First-principles data

According to SevenNet-0 (machine-learned potential), MnHI (P6_3/mmc) has a VRH shear modulus G of 12.26 GPa, an aggregate Young's modulus Y (VRH) of 31.45 GPa, a stiffness matrix element C11 of 39.31 GPa, a stiffness matrix element C12 of 20.95 GPa, a stiffness matrix element C13 of -0.79 GPa and a stiffness matrix element C33 of 107.6 GPa.
At the PET-OMat-S (machine-learned potential) level, Sc2FeAlO6 (R3) shows a VRH shear modulus G of 86.98 GPa, an aggregate Young's modulus Y (VRH) of 224.4 GPa, a stiffness matrix element C11 of 325.9 GPa, a stiffness matrix element C12 of 155.2 GPa, a stiffness matrix element C13 of 101.2 GPa and a stiffness matrix element C33 of 259.3 GPa.
At the SevenNet-0 (machine-learned potential) level, AgSrSCl (P4/nmm) shows a VRH shear modulus G of 8.00 GPa, an aggregate Young's modulus Y (VRH) of 22.46 GPa, a stiffness matrix element C11 of 55.28 GPa, a stiffness matrix element C12 of 24.42 GPa, a stiffness matrix element C13 of 33.11 GPa and a stiffness matrix element C33 of 57.64 GPa.
Experimentally, Fe (Fm-3m) has a Young's modulus of 120 GPa (austenite (fcc), 1185 K, dynamic technique), a C11 of 154 GPa (fcc, 1428 K), a C12 of 122 GPa (fcc, 1428 K) and a C44 of 77 GPa (γ (fcc), single crystal, 1428 K, adiabatic, approximate). Experimentally, Fe (α bcc, Im-3m) has a shear modulus of 82 GPa. Experimentally, Fe (α, bcc, Im-3m) has a Poisson's ratio of 0.29. At the AM05 level, fcc iron (Fm-3m) (remark: not the ground state; doubtful) shows a VRH shear modulus G of 195.4 GPa, an aggregate Young's modulus Y (VRH) of 487.5 GPa, a stiffness matrix element C11 of 475.2 GPa, a stiffness matrix element C12 of 245.0 GPa, a stiffness matrix element C44 of 278.5 GPa and a Hill-averaged Poisson ratio of 0.247.
According to PET-OMat-S (machine-learned potential), Hf6C5 (C2/m) has a VRH shear modulus G of 150.6 GPa, an aggregate Young's modulus Y (VRH) of 362.8 GPa, a Hill-averaged Poisson ratio of 0.204, a polycrystalline longitudinal sound velocity of 5.704 km s⁻¹, a polycrystalline transverse sound velocity of 3.478 km s⁻¹ and a Debye temperature ΘD from the average sound velocity of 477.9 K.
At the SevenNet-l3i5 (machine-learned potential) level, NbTiAs2Cl2 (P2/m) shows a VRH shear modulus G of 11.77 GPa, an aggregate Young's modulus Y (VRH) of 29.13 GPa, a highest phonon frequency at q = 0 for the cell used in the calculation of 292.8 cm⁻¹, a Hill-averaged Poisson ratio of 0.237, a polycrystalline longitudinal sound velocity of 2.666 km s⁻¹ and a polycrystalline transverse sound velocity of 1.565 km s⁻¹.
According to MACE-MPA-0 (machine-learned potential), Pd3NiSi8 (Pmmm) has a VRH shear modulus G of 19.14 GPa, an aggregate Young's modulus Y (VRH) of 54.84 GPa, a Hill-averaged Poisson ratio of 0.433, a polycrystalline longitudinal sound velocity of 5.520 km s⁻¹, a polycrystalline transverse sound velocity of 1.897 km s⁻¹ and a Debye temperature ΘD from the average sound velocity of 256.6 K.
In the lab, InSb (F-43m) shows a shear modulus of 24.2 GPa (zincblende, isotropic polycrystal average), a Young's modulus of 61.9 GPa (zincblende, isotropic polycrystal average), a C11 of 69.18 GPa (zinc blende), a C12 of 36.7 GPa (ZnS type, single crystal, adiabatic), a C44 of 31.32 GPa (zincblende, extrapolated to 0 K from 4.2 K, at 10 MHz, ultrasound) and a Poisson's ratio of 0.27 (sphalerite). According to DFT-LDA, zinc-blende InSb (F-43m) has a VRH shear modulus G of 22.32 GPa, an aggregate Young's modulus Y (VRH) of 57.73 GPa, a stiffness matrix element C11 of 66.40 GPa, a stiffness matrix element C12 of 36.55 GPa, a stiffness matrix element C44 of 29.24 GPa and a Hill-averaged Poisson ratio of 0.293.
At the GGA-PBEsol level, La2InGaO6 (R3) shows a VRH shear modulus G of 35.23 GPa, an aggregate Young's modulus Y (VRH) of 97.30 GPa, a stiffness matrix element C11 of 220.6 GPa, a stiffness matrix element C12 of 140.6 GPa and a stiffness matrix element C13 of 92.78 GPa.
At the PET-OMat-S+D3(BJ) (machine-learned potential) level, rock-salt barium sulfide shows a VRH shear modulus G of 25.09 GPa, an aggregate Young's modulus Y (VRH) of 63.10 GPa, a stiffness matrix element C11 of 100.8 GPa, a stiffness matrix element C12 of 14.58 GPa, a stiffness matrix element C44 of 17.19 GPa and a Hill-averaged Poisson ratio of 0.257.
According to MACE-MPA-0 (machine-learned potential), NiMnF4 (Cmmm) has a VRH shear modulus G of 39.27 GPa and an aggregate Young's modulus Y (VRH) of 104.5 GPa.
At the MACE-MPA-0 (machine-learned potential) level, Ti2TaNbO8 (C2/m) shows a VRH shear modulus G of 78.53 GPa and an aggregate Young's modulus Y (VRH) of 207.8 GPa.
According to MACE-MPA-0+D3(BJ) (machine-learned potential), Zn5Hg3O8 (Pm) has a VRH shear modulus G of 23.28 GPa, an aggregate Young's modulus Y (VRH) of 65.22 GPa, a Hill-averaged Poisson ratio of 0.401, a polycrystalline longitudinal sound velocity of 4.249 km s⁻¹, a polycrystalline transverse sound velocity of 1.728 km s⁻¹ and a Debye temperature ΘD from the average sound velocity of 241.3 K.
According to MACE-MPA-0 (machine-learned potential), cubic perovskite yttrium orthoaluminate has a VRH shear modulus G of 128.1 GPa, an aggregate Young's modulus Y (VRH) of 314.0 GPa, a stiffness matrix element C11 of 346.2 GPa, a stiffness matrix element C12 of 113.6 GPa and a stiffness matrix element C44 of 136.5 GPa.
At the MACE-MPA-0 (machine-learned potential) level, Ni5PtMn2 (Cmmm) shows a VRH shear modulus G of 100.6 GPa and an aggregate Young's modulus Y (VRH) of 256.9 GPa.
According to PET-OMAD-S (machine-learned potential), BaCaSi4 (P2/m) has a VRH shear modulus G of 34.52 GPa and an aggregate Young's modulus Y (VRH) of 86.29 GPa.
According to GFN1-xTB (tight binding), Co2Ni2GeSi3 (Pm) has a VRH shear modulus G of 49.63 GPa, an aggregate Young's modulus Y (VRH) of 131.5 GPa, a Hill-averaged Poisson ratio of 0.325, a polycrystalline longitudinal sound velocity of 5.516 km s⁻¹, a polycrystalline transverse sound velocity of 2.807 km s⁻¹ and a Debye temperature ΘD from the average sound velocity of 399.1 K.
At the PET-OMat-S+D3(BJ) (machine-learned potential) level, ZnHg2Te3 (C2) shows a VRH shear modulus G of 17.00 GPa, an aggregate Young's modulus Y (VRH) of 43.74 GPa, a Hill-averaged Poisson ratio of 0.286, a polycrystalline longitudinal sound velocity of 2.641 km s⁻¹, a polycrystalline transverse sound velocity of 1.445 km s⁻¹ and a Debye temperature ΘD from the average sound velocity of 156.4 K.
According to MACE-MPA-0 (machine-learned potential), PbNa (P4/mmm) has a VRH shear modulus G of 11.84 GPa, an aggregate Young's modulus Y (VRH) of 30.55 GPa, a stiffness matrix element C11 of 47.91 GPa, a stiffness matrix element C12 of 16.64 GPa, a stiffness matrix element C13 of 17.31 GPa and a stiffness matrix element C33 of 27.80 GPa.
According to PET-MAD-S 1.6+D3(BJ) (machine-learned potential), SnSSe (P3m1) (lattice fixed to that of GeSSe) has a VRH shear modulus G of 29.34 GPa, an aggregate Young's modulus Y (VRH) of 77.57 GPa, a stiffness matrix element C11 of 180.1 GPa, a stiffness matrix element C12 of 70.72 GPa, a stiffness matrix element C13 of 33.32 GPa and a stiffness matrix element C33 of 82.58 GPa.
Experiment gives NiSi (Pnma) a Young's modulus of 132 GPa (average for polycrystalline thin film). At the MACE-MPA-0 (machine-learned potential) level, B20 nickel monosilicide (P2_13) shows a VRH shear modulus G of 65.34 GPa, an aggregate Young's modulus Y (VRH) of 175.7 GPa, a stiffness matrix element C11 of 271.4 GPa, a stiffness matrix element C12 of 146.9 GPa and a stiffness matrix element C44 of 67.47 GPa.
At the PET-OMAD-S (machine-learned potential) level, Ga2PAs (P3m1) (lattice fixed to that of In2PAs) shows a VRH shear modulus G of 30.14 GPa, an aggregate Young's modulus Y (VRH) of 63.22 GPa, a stiffness matrix element C11 of 64.46 GPa, a stiffness matrix element C12 of 4.68 GPa, a stiffness matrix element C13 of 0.14 GPa and a stiffness matrix element C33 of 71.41 GPa.
At the SevenNet-l3i5 (machine-learned potential) level, RuCo (Cmmm) (remark: doubtful: it relaxed to a cell whose proportions differ from the given one's by over 8%) shows a VRH shear modulus G of 85.48 GPa and an aggregate Young's modulus Y (VRH) of 230.1 GPa.
According to GGA-PBEsol, NaOH (Pbcm) has a VRH shear modulus G of 18.68 GPa, an aggregate Young's modulus Y (VRH) of 48.53 GPa, an energy relative to the P21/m phase of -2.59 meV/atom, a Hill-averaged Poisson ratio of 0.299 and a polycrystalline transverse sound velocity of 2.847 km s⁻¹.